Simulation summary

reaction Ni(CH2CCH2)(Cp)* → Ni(Cp)* + CH2CCH2* on Ni-terminated δ-Ni2Si(100) (axes b < a < c) | r2SCAN+rVV10//rev-vdW-DF2 (remark: the same calculation in rev-vdW-DF2 missed its lab check) | reaction barrier measured from the adsorbed reactant 0.28 eV
decomposition of surface-bound CH3CH2OH to surface-bound CH2CH2OH and H on Rh(111) with 6.0 coadsorbed Cl atoms per nm², A = 1.01 nm² | RPBE//rev-vdW-DF2 | reaction barrier measured from the adsorbed reactant 1.29 eV | activation energy of the reverse reaction from the separately adsorbed products 0.44 eV | ETS(covered) − ETS(clean), both relative to the gas phase 0.33 eV
reaction Ru(C6H6)(chd)* → Ru(chd)* + C6H6* on Ru(0001), chd: 1,3-cyclohexadiene | rev-vdW-DF2 (remark: this method missed its lab check; the path may rise further; only an estimate, as no saddle converged) | reaction barrier measured from the adsorbed reactant 1.13 eV | apparent activation barrier, referenced to the gas-phase reactant -0.63 eV
reaction CH* → C* + H* on Mo/Si-terminated tetragonal MoSi2(110) | rev-vdW-DF2 (remark: this method missed its lab check) | reaction barrier measured from the adsorbed reactant 1.65 eV
H atom transfer from adsorbed CHOH to the Al-terminated RuAl(100) surface, leaving COH* | RPBE//rev-vdW-DF2 | reaction barrier measured from the adsorbed reactant 1.10 eV
reaction Al(acac)(CH3)* → Al(acac)* + CH3* on Mo(110), acac: acetylacetonate | RPBE//rev-vdW-DF2 | reaction barrier measured from the adsorbed reactant 1.36 eV
elementary step Co(CH2CCH2)(CO)3* + * → Co(CO)3* + CH2CCH2* on Co(0001) | rev-vdW-DF2 (remark: this method missed its lab check) | reaction barrier measured from the adsorbed reactant 0.41 eV
decomposition C2H5* → C2H4* + H* over Si-terminated IrSi(011), indexed with b < a < c | r2SCAN+rVV10//rev-vdW-DF2 (remark: the same calculation in rev-vdW-DF2 missed its lab check) | reaction barrier measured from the adsorbed reactant 1.37 eV